Computed values

[B3LYP-D4/C-PCM with no outer waters] aqueous [Hf(C5H7O2)(OH)3(H2O)], distorted octahedral, singlet, ligand bound by 2 carbonyl O; ligand, in any protonation state: acetylacetonate: largest harmonic wavenumber = 3849 1/cm
[B3LYP-D4/C-PCM with no outer waters] aqueous [Fe(C2H3N)(H2O)5]³⁺, octahedral, sextet, ligand bound by 1 N; ligand, in any protonation state: acetonitrile: largest harmonic wavenumber = 3790 1/cm
[B3LYP-D4/C-PCM with no outer waters] aqueous HNCS, singlet, protonated at N; ligand, in any protonation state: thiocyanate: largest harmonic wavenumber = 3623 1/cm
[B3LYP-D4/C-PCM with no outer waters] aqueous [MoO2(H2PO4)2(OH)(H2O)]⁻, distorted octahedral, singlet, ligand bound by 2 phosphoryl O, protonated at phosphoryl O ×4; ligand, in any protonation state: phosphate: largest harmonic wavenumber = 3800 1/cm